r2SCAN+rVV10 predicts that the reaction Ge-S + HCl → Ge-Cl + H-S of one molecule with one Ge-S bond in vitreous GeS2 (initial state with the molecule next to one representative site: d(Ge–S) = 2.22 Å, ∠Ge–S–Ge = 106°, attacked Ge neighbors 4 S, leaving S neighbors 2 Ge) (remark: a learned potential made the glass) has a Bader charge of the attacked Ge of 1.40 e, a Bader charge of the leaving S of -0.68 e, a Bader charge of the molecule's Cl of -0.41 e and a Bader charge of the transferred H of 0.33 e. r2SCAN+rVV10 gives the reaction Ge-O + CH3OH → Ge-OCH3 + H-O of one molecule with one Ge-O bond in vitreous GeO2 (unreacted host alone, at one 1.75 Å bond selected for a low saddle-point energy, between the attacked Ge (bonded to 4 O) and the leaving O (bonded to 2 Ge, bond angle 113°)) (remark: a learned potential made the glass) a Bader charge of the attacked Ge of 2.48 e and a Bader charge of the leaving O of -1.21 e. r2SCAN+rVV10 predicts that the reaction Ge-Ge + H2O → Ge-OH + H-Ge of one molecule with one Ge-Ge bond in vitreous GeSe (at one 2.65 Å bond picked for a low transition state, with the attacked Ge bonded to 2 Se and 2 Ge, and the leaving Ge to 2 Se and 2 Ge at angles of 99°, 108° and 140° to the bond, before the molecule comes) (remark: a learned potential made the glass) has a Bader charge of the attacked Ge of 0.50 e and a Bader charge of the leaving Ge of 0.47 e.